First-principles data

## BP/MoSSe heterobilayer (BP above, MoSSe ordered Se–Mo–S bottom to top) in the AbA Ca stacking, site letters run upward, cations lowercase and anions uppercase, layers constrained to equal in-plane lattice constants
r2SCAN+rVV10 results
remark: not checked against measurements
energy relative to AbA Bc stacking: 34.34 meV per unit cell
interlayer spacing between the facing atomic planes: 3.595 Å
electrostatic potential step (vacuum above minus below): -562.7 mV
interlayer breathing mode of rigid layers: 49.9 cm-1
electron transfer from the lower layer to the upper: -6.98 ×10¹² cm⁻²